Crystal; Symmetry; lab value; Theory; Bulk modulus [GPa]
Rh; Fm-3m; bulk modulus 270.4 GPa (300 K); LDA; 323